DFT results

DFT (PBEsol) gives monoclinic ordered Hf2Ge0.5Si0.5N4 in C2/m, monoclinic (remark: doubtful: the cell and its end members may not have kept one structure) an alloy formation enthalpy from the R-3m parent compounds Ge5SiN8 and Hf5SiN8 of 80.28 meV per atom.

SevenNet-l3i5 (machine-learned potential) gives monoclinic Hf3Ge2SiN8 in C2/m, monoclinic (remark: doubtful: the cell and its end members may not have kept one structure) an alloy formation enthalpy from the R-3m parent compounds Ge5SiN8 and Hf5SiN8 of 115.2 meV per atom.